crystal, space group, system, theory, remark, result
rhombohedral Sc3BIn, R-3m, "C incorporated on the B sublattice (C_{B}), 1 in 7", PBE, doubtful, DOS within ~0.4 eV of E_F 0.765 states/eV per atom
trigonal CoAuAl3, P3m1, "neutral vacancy on the Al sublattice (V_{Al}) (11-fold site), 30-atom cell", PBEsol, -, DOS within ~0.4 eV of E_F 0.372 states/eV per atom
rock-salt SnSb, -, "neutral Sb-on-Sn antisite defect (Sb_{Sn}), 32-atom cell", PBEsol, -, DOS within ~0.4 eV of E_F 0.469 states/eV per atom
rhombohedral CoNiSi4, R-3m, "neutral Si-on-Ni antisite defect (Si_{Ni}), 24-atom cell", PBEsol, -, DOS within ~0.4 eV of E_F 0.265 states/eV per atom
cubic Ag4Li3Zn, Im-3m, -, r2SCAN, -, DOS within ~0.4 eV of E_F 0.287 states/eV per atom
orthorhombic W2MoSi6, Fmmm, -, PBE, -, DOS within ~0.4 eV of E_F 0.137 states/eV per atom
SnSiGe2, Pm, "Sb substituting for Ge (site 2 of 6), 1 in 12", PBE, doubtful, DOS within ~0.4 eV of E_F 0.156 states/eV per atom
rhombohedral AuAg, R-3m, "neutral O interstitial (O_{i}), 32-atom cell", PBEsol, doubtful, DOS within ~0.4 eV of E_F 0.272 states/eV per atom
Ni3PtSi4, Pm, "Ag substituting for Ni (site 2 of 3), 1 in 12", PBEsol, -, DOS within ~0.4 eV of E_F 0.298 states/eV per atom
trigonal SnGe, P3m1, "neutral vacancy on the Sn sublattice (V_{Sn}) (site 2 of 4), 32-atom cell", PBE, -, DOS within ~0.4 eV of E_F 0.307 states/eV per atom
cubic MnW, Pm-3m, -, PBEsol, -, DOS within ~0.4 eV of E_F 1.275 states/eV per atom; spin polarization near the Fermi level 35.53 %; highest spin magnetic moment among all atomic sites 0.451 Bohr magnetons
trigonal GeSiCSn, P3m1, "N incorporated on the C sublattice (N_{C}), 25% N", PBE+D3(BJ), -, DOS within ~0.4 eV of E_F 0.170 states/eV per atom
rhombohedral ZrTa4C5, R-3m, "Cl incorporated on the C sublattice (Cl_{C}) (site 2 of 3), 1 in 20", PBEsol, -, DOS within ~0.4 eV of E_F 0.295 states/eV per atom
orthorhombic WGe2, Immm, "Ta incorporated on the W sublattice (Ta_{W}), under +0.8% of biaxial strain in the (100) plane, 1 in 9", r2SCAN, -, DOS within ~0.4 eV of E_F 0.276 states/eV per atom
NbAl12, Im-3, "neutral B interstitial, 26-atom cell", PBE, -, DOS within ~0.4 eV of E_F 0.384 states/eV per atom
orthorhombic AuHg3O2, Pmma, -, PBE+D3(BJ), -, DOS within ~0.4 eV of E_F 0.337 states/eV per atom
rock-salt TiN, -, "Sn incorporated on the Ti sublattice (Sn_{Ti}), 1 in 16", PBE, -, DOS within ~0.4 eV of E_F 0.387 states/eV per atom
rhombohedral Hf2CN, R-3m, -, LDA, -, DOS within ~0.4 eV of E_F 0.235 states/eV per atom
monoclinic Ti4Ge2Ni5Si, C2, -, r2SCAN, -, DOS within ~0.4 eV of E_F 0.727 states/eV per atom
B2 MnPd, Pm-3m, "neutral Mn vacancy, 32-atom cell", r2SCAN, -, DOS within ~0.4 eV of E_F 0.429 states/eV per atom; spin polarization near the Fermi level -2.77 %; M_tot per cell 4.431 Bohr magnetons; highest spin magnetic moment among all atomic sites 4.193 Bohr magnetons
Ba3HfNb2O9, P4/mmm, "neutral O vacancy (site 4 of 4), 30-atom cell", PBEsol, -, DOS within ~0.4 eV of E_F 0.317 states/eV per atom
monoclinic Hf4ZrTi2IrSi8, Pm, -, PBEsol, -, DOS within ~0.4 eV of E_F 0.429 states/eV per atom
SrPbNb2O6, Fm-3m, "Sb substituting for Pb, 1 in 4", PBEsol, doubtful: the cell's symmetry or starting geometry may have kept it from a lower structure, DOS within ~0.4 eV of E_F 0.356 states/eV per atom
monoclinic VMo3S8, Pm, -, rVV10, -, DOS within ~0.4 eV of E_F 0.472 states/eV per atom
cubic Pt3Au, Pm-3m, -, PBEsol, -, DOS within ~0.4 eV of E_F 1.113 states/eV per atom
monoclinic In5AlN4AsP, Cm, -, PBE, -, DOS within ~0.4 eV of E_F 0.071 states/eV per atom; mixing energy relative to In5AlN4P2 and In5AlN4As2 in the Cm structure -1.090 meV/atom
trigonal GaAl5N3As3, P3m1, "Hg incorporated on the Al sublattice (Hg_{Al}) (site 5 of 5), 5% Hg", LDA, -, DOS within ~0.4 eV of E_F 0.094 states/eV per atom
orthorhombic VWCo2Si2, Pmc2_1, -, r2SCAN, -, DOS within ~0.4 eV of E_F 0.603 states/eV per atom
monoclinic TaW5Mo2, Pm, "neutral vacancy on the W sublattice (V_{W}) (next to 2 Mo, 2 Ta and 4 W), 32-atom cell", r2SCAN, -, DOS within ~0.4 eV of E_F 0.502 states/eV per atom
TiSnS2Se2, -, "Bi incorporated on the Sn sublattice (Bi_{Sn}) in a sheet, 16.7% Bi", LDA, -, DOS within ~0.4 eV of E_F 0.256 states/eV per atom
orthorhombic LaTiSi2, Pmc2_1, -, PBE, -, DOS within ~0.4 eV of E_F 0.808 states/eV per atom
monoclinic Pt3PdGeSi3, Pm, "Ga incorporated on the Si sublattice (Ga_{Si}) (next to 2 Ge, 1 Pd and 5 Pt), 8.33% Ga", PBEsol, -, DOS within ~0.4 eV of E_F 0.251 states/eV per atom